DFT results

Within PBEsol, a (10-10) film of Sc3RhAl3Sn2 (about 12 Å thick (on the ordered crystal's own axes), with Lu for the outermost Sc) is found to have a workfunction of 3.54 eV.
Y<sub>4</sub>N<sub>2</sub>Br<sub>3</sub>Cl<sub>3</sub> (Cm) was studied in SevenNet-l3i5+D3(BJ) (machine-learned potential), where its formation energy per atom equals -2.17 eV per atom.